According to LAK on r2SCAN geometries, an O atom (bonded to 1 In, 1 Ga and 1 Zn; to 1 In, 1 Ga and 2 Zn without the defect; 2.91 Å from the defect) at an O vacancy holding one H (charge +1; as H on metal; the missing O was bonded to 2 Ga and 2 Zn; nearest metals Ga at 1.8 Å, Ga at 1.9 Å, Zn at 2.6 Å, Zn at 3.3 Å and Zn at 3.6 Å) in a-InGaZnO₄ (low density, 5.24 g/cc) (remark: such values missed their lab check; a learned potential made the glass) has a nuclear quadrupole coupling constant C_Q of ¹⁷O of 3.65 MHz. At the HSE06-D3(BJ)//r2SCAN+rVV10 level, the reaction PH3(g) + H* → PH2* + H2(g) (exchange with a surface group; the two bonds swap partners) at a surface Si atom on Si(001) surface with a 2×1 surface unit cell and H termination (slab model with a 2.36 nm² lateral cell) (remark: not checked against measurements) shows a binding energy before reaction (negative if bound) of -0.31 eV, an overall reaction energy, from separated reactants to separated products of -0.35 eV, a reaction energy excluding product desorption (separated reactants to adsorbed products) of -0.41 eV and an E_des (product) of 0.06 eV. At the harmonic transition-state theory on rev-vdW-DF2 level, Si₂H₆(a) → SiH₃SiH₂(a) + H(a) on NiSi(111)-Ni/Si (remark: this method missed its lab check on barriers; no saddle was found on the path) shows a log10(k_rev/s⁻¹) at 300 °C, per site at unit coverages of 1.4 and a log10 γ at 300 °C, γ = reaction probability per gas-surface collision of -0.2. At the HSE06 ΔSCF on r2SCAN geometries level, the C_{N}-P_{Si} associate in beta-Si₃N₄ (charge 0, on the N site with 3 Si at 1.73 to 1.74 Å, atom: N with 1 P at 1.69 Å and 2 Si at 1.76 to 1.78 Å, 1.7 Å from the defect) (remark: such values missed their lab check) shows a N 1s BE shift referenced to the same crystallographic site in the pristine host of 0.65 eV and a N 1s core-level binding energy shift relative to the average over N sites in the perfect crystal of 0.75 eV. According to r2SCAN on r2SCAN+rVV10 geometries, a C atom (in C5HF6O2; bonded to H and 2 C) of reacted hexafluoroacetylacetone (enol) (split into C5HF6O2 (on Zr) and H (on O)) on hydroxylated monoclinic ZrO₂ (1̄11) facet with 4.5 μ-OH groups per nm² (adsorbate coverage of 0.75 per nm²) (remark: other products may be lower) has a C Bader charge (ground state) of -0.04 e, a net Bader charge of the core-ionized carbon atom, core-hole charge included of -1.23 e and a Bader electrons gained by the adsorbate upon core-hole creation (overestimates the charge transfer) of 0.16. According to RPBE on rescaled rev-vdW-DF2 geometries, Mo(110) with one Mo atom 2.1 Å below the surface replaced by Ru (remark: the same calculation in rev-vdW-DF2 missed its lab check on pure metals) has an energy to replace one molybdenum atom with ruthenium using the elemental solids as reservoirs of 0.63 eV and an E_segr from a like site at 4.4 Å depth to this site (negative if exothermic) of 0.04 eV. According to r²SCAN, the fcc Cu(111) / 7.5 O atoms per nm² / fcc Cu(111) junction (listed from the bottom up, close-packed rows parallel, the two leads aligned) (remark: this method missed its lab check; an idealized interface) has a work of separation W_sep at the weakest plane of 1.55 J/m2. At the GGA-PBEsol level, Lu2MgGe2 [P4/mbm] (r2SCAN structure) shows an average Fermi velocity of 5.18 ×10⁵ m/s. At the r2SCAN with semicore states level, an In atom (bonded to 5 O at 2.05 to 2.45 Å) in amorphous In-Zn oxide (In:Zn = 1:1) (defect-free, quenched sample 2) (remark: such values missed their lab check, which had only other elements; a learned potential made the glass; the sign means little, as η is near 1) shows a C_Q (e²qQ/h) of ¹¹⁵In of -225 MHz. At the a collision-limit estimate on PBE0-D3(BJ) level, the gas-phase reaction SnF4(NMe3) → SnF4 + NMe3 (remark: not checked against measurements) shows an upper-bound log10 k(p→∞) at 200 °C, with k in s⁻¹ of 3.9, an upper-bound log10 k(p→∞) at 300 °C, with k in s⁻¹ of 6.5 and an upper-bound log10 k(p→∞) at 400 °C, with k in s⁻¹ of 8.2. According to ωB97X-D3(BJ), gaseous Ge(allyl)2⁺ (doublet, cation of: bis(allyl)germanium) has a Hirshfeld atomic charge of Ge of 0.44 e, a least positive Hirshfeld charge on one allyl ligand of 0.28 e, a most positive Hirshfeld charge on one allyl ligand of 0.29 e, a Hirshfeld ρ_s(Ge) of 0.42, a lowest Hirshfeld spin population on one allyl ligand of 0.14 and a highest Hirshfeld spin population on one allyl ligand of 0.44. At the ωB97M-V/SMD//B3LYP-D4 with 12 explicit outer waters and a learned potential's vibrations level, the aqueous conversion of [Ce(NO3)(H2O)7]²⁺ (square antiprismatic, doublet, ligand bound by 1 O) to [Ce(NO3)(H2O)7]²⁺ (tricapped trigonal prismatic, doublet, ligand bound by 2 O) (ligand, in any protonation state: nitrate) (remark: not checked against measurements; unsure by about 10 kJ/mol) shows a standard Gibbs free energy change at 25 °C of 2.0 kJ mol⁻¹. At the PBE0-D3(BJ)//ωB97X-D3(BJ) level, the reactant complex of the gas-phase reaction CoCp(CO)2 + Si(OH)(NH2)3 → Co(OSi(NH2)3)(CO)2 + CpH (singlet; second reactant: a molecular model of a silanol on nitride; surface modeled: silicon nitride) (remark: not checked against measurements) shows an enthalpy minus the summed enthalpies of the isolated reactants, all at 298 K of -26.0 kJ mol⁻¹. According to ωB97M-V//r2SCAN+rVV10, the reaction Al* + F* + Hhfac(g) → Al(hfac)* + HF(g) at a top Al atom (originally bonded to 3 O and 3 F) on fluorinated α-Al2O3(0001), with 15.3 F per nm² (1.37 nm² cell) (remark: not checked against measurements; a state may be metastable) has a reaction energy of ligand uptake of 1.39 eV. According to transition-state theory on rev-vdW-DF2//r2SCAN+rVV10, the reaction O-H* + hexyne → O-(hexyne·H)* (hexyne = 3-hexyne) on amorphous WO₃, OH coverage 4.1 nm⁻² (native WOx model) (surface cell area 1.46 nm², p = 10 Pa) (remark: this method missed its lab check on sticking probabilities; one patch of a glass that a learned potential made; the product can fall back, so it assumes a further step that takes 1 s) has a base-10 logarithm of the per-site net rate in s⁻¹ at 150 °C, assuming no competing reactions of -2.3, a base-10 logarithm of the per-site net rate in s⁻¹ at 250 °C, assuming no competing reactions of -2.0, a base-10 logarithm of the per-site net rate in s⁻¹ at 350 °C, assuming no competing reactions of -2.1 and a base-10 logarithm of the per-site net rate in s⁻¹ at 450 °C, assuming no competing reactions of -3.6. According to HSE, alpha-ThSi2-type LaGe₂ [I4₁/amd] (geometry optimized at the r²SCAN level) has an average Fermi velocity of 8.24 ×10⁵ m/s. According to r²SCAN, SiO₂ [P3₁21] (α-quartz structure, uniaxial strain perpendicular to the (0001) plane, in-plane lattice parameters fixed) (remark: on a k-mesh that may miss the band edges) has a calculated bandgap under a tensile strain of 42.8% of 1.23 eV. According to r²SCAN, diffusion of the Ti vacancy along the metastable form of the coincidence interface of C54 TiSi2(001) with N-terminated wurtzite AlN(000-1) (4 surface cells matched to 9, twisted by 0.1°, AlN under 2.5% and 1.9% strain, shortest axis taken as a and longest as c) (remark: this method missed its lab check; an idealized interface; the clean interface may be only metastable) has an E_segr vs the same defect in bulk TiSi₂ (<0 = bound) of -2.54 eV. According to B2GP-PLYP-D3(BJ)//ωB97X-D3(BJ), electron-impact production of S⁺ from gaseous CS with neutral C and 2 free electrons in the final state (remark: not checked against measurements) has a thermochemical onset at 0 K of 17.43 eV. According to ωB97X-D3(BJ), gas-phase ligand exchange between Nb(CH₃O)₅ and Si₂H₆ to form NbH(CH₃O)₄ and CH₃OSiH₂SiH₃ has a 298 K reaction entropy at 1 bar of 21.2 J/(mol K) and a change in zero-point energy on reaction of 1.5 kJ mol⁻¹. According to PBE0-D3(BJ)//ωB97X-D3(BJ), gaseous Pt(O2CH) (name: (formato)platinum) (remark: not checked against measurements) has an adiabatic IP of 8.53 eV, an electron affinity (vertical) of 1.62 eV, an adiabatic electron affinity EA_ad (anion undergoes rearrangement) of 2.24 eV and an anion vertical detachment energy (after anion rearrangement) of 2.67 eV. At the r²SCAN level, a Zn atom (bonded to 4 O; 3.37 Å from the defect) at interstitial H (charge -1; as H on metal; nearest metals In at 1.9 Å, In at 2.2 Å, In at 2.5 Å, In at 2.6 Å and Zn at 3.2 Å) in amorphous oxide with a metal composition of In:Ga:Zn = 4:1:1 (remark: not checked against measurements; a learned potential made the glass; usually not the lowest form at this charge; includes a lasting rearrangement of the glass; without the cell's charged background, about 0.2 eV higher per unit of positive charge; with the core hole its sign may differ) shows an initial-state chemical shift of the Zn 1s binding energy from its mean in the defect-free film of -0.29 eV and a ΔE_B(Zn 1s, initial state) with respect to the same site in the defect-free cell of 0.10 eV. At the r2SCAN ΔSCF level, a Hf atom (bonded to 5 O at 1.96 to 2.69 Å and 1 Pt at 2.62 Å; 2.5 Å into the monoclinic HfO2(010) from the electrode's outer plane) in a stack of monoclinic HfO2(010) between Pt(111) electrodes (remark: atoms' shifts narrowly missed their lab check; one small model of the interface; the oxide's binding energies are probably too high) shows a Fermi-referenced Hf 4f binding energy of the solid minus the vacuum-referenced value for HfF₄ gas of -9.62 eV. According to r2SCAN + a Boltzmann size-effect model, hcp Ca [P63/mmc] ((11-20) top surface, current along [0001], single crystal with fully diffuse surfaces) (remark: not checked against measurements) has a square-wire resistivity at 295 K and 5 nm linewidth of 27.1 uOhm cm, a square-wire resistivity at 295 K and 10 nm linewidth of 17.3 uOhm cm and a square-wire resistivity at 295 K and 20 nm linewidth of 12.1 uOhm cm.